[r²SCAN] tetragonal ordered LiAg2In0.5Ga0.5 (space group P4/mmm, tetragonal): reflection dip wavelength λ_dip = 460 nm, reflectivity at the dip wavelength = 29 %
[r²SCAN] hexagonal Ta2SiC (space group P6_3/mmc, hexagonal): reflection dip wavelength λ_dip = 730 nm, reflectivity at the dip wavelength = 52 %
[r²SCAN] orthorhombic Mg5GaSn6 (space group Cmmm, orthorhombic): reflection dip wavelength λ_dip = 400 nm, reflectivity at the dip wavelength = 77 %
[r²SCAN] tetragonal ordered SrZn2Sn1.5Ge0.5 (space group P-4m2, tetragonal): reflection dip wavelength λ_dip = 740 nm, reflectivity at the dip wavelength = 45 %
[r²SCAN] monoclinic La5Pd5Cu2 (space group C2/m, monoclinic): reflection dip wavelength λ_dip = 480 nm, reflectivity at the dip wavelength = 41 %
[r2SCAN+rVV10] tetragonal Ba2SrPd4Bi3 (space group P-4m2, tetragonal): reflection dip wavelength λ_dip = 520 nm, reflectivity at the dip wavelength = 38 %
[r²SCAN] hexagonal Cr3GaC2 (space group P6_3/mmc, hexagonal): reflection dip wavelength λ_dip = 390 nm, reflectivity at the dip wavelength = 43 %
[r²SCAN] tetragonal V2MoPt (space group P4/mmm, tetragonal): reflection dip wavelength λ_dip = 460 nm, reflectivity at the dip wavelength = 56 %
[r²SCAN] hexagonal Ca3PtGa3Si2 (space group P-62m, hexagonal): reflection dip wavelength λ_dip = 620 nm, reflectivity at the dip wavelength = 53 %
[r²SCAN] Zr3IrPt2Al3 (space group P-62m): reflection dip wavelength λ_dip = 400 nm, reflectivity at the dip wavelength = 40 %
[r²SCAN] tetragonal Fe2IrPd (space group P4/mmm, tetragonal): reflection dip wavelength λ_dip = 630 nm, reflectivity at the dip wavelength = 60 %
[r²SCAN] orthorhombic Mg4AuSn2 (space group Cmmm, orthorhombic): reflection dip wavelength λ_dip = 670 nm, reflectivity at the dip wavelength = 58 %
[r²SCAN] hexagonal YIn2 (space group P6/mmm, hexagonal): reflection dip wavelength λ_dip = 440 nm, reflectivity at the dip wavelength = 55 %
[r²SCAN] rhombohedral Y3Pd8Cu (space group R3m, rhombohedral): reflection dip wavelength λ_dip = 700 nm, reflectivity at the dip wavelength = 51 %
[r²SCAN] tetragonal CaAuZnGe2 (space group I-4m2, tetragonal): reflection dip wavelength λ_dip = 630 nm, reflectivity at the dip wavelength = 44 %
[r²SCAN] orthorhombic Zn3Al13 (space group Amm2, orthorhombic): reflection dip wavelength λ_dip = 700 nm, reflectivity at the dip wavelength = 80 %
[r²SCAN] Sr2NiPtAl4 (space group Amm2): reflection dip wavelength λ_dip = 460 nm, reflectivity at the dip wavelength = 40 %
[r²SCAN] hexagonal Y3N2S (space group P6_3/mmc, hexagonal): reflection dip wavelength λ_dip = 480 nm, reflectivity at the dip wavelength = 8 %
[r²SCAN] Ta5Mo (space group C2/m): reflection dip wavelength λ_dip = 530 nm, reflectivity at the dip wavelength = 46 %
[r²SCAN] orthorhombic Cr5Ga (space group Cmmm, orthorhombic): reflection dip wavelength λ_dip = 520 nm, reflectivity at the dip wavelength = 47 %
[r²SCAN] Ca2GeSi2 (space group C2/m): reflection dip wavelength λ_dip = 570 nm, reflectivity at the dip wavelength = 39 %
[r²SCAN] tetragonal Ba2MgAu3Ge4 (space group P-4m2, tetragonal): reflection dip wavelength λ_dip = 510 nm, reflectivity at the dip wavelength = 40 %
[r2SCAN+U] rhombohedral MnIO2 (space group R-3m, rhombohedral): reflection dip wavelength λ_dip = 410 nm, reflectivity at the dip wavelength = 18 %
[r²SCAN] WFeP8 (space group P-31c): reflection dip wavelength λ_dip = 520 nm, reflectivity at the dip wavelength = 45 %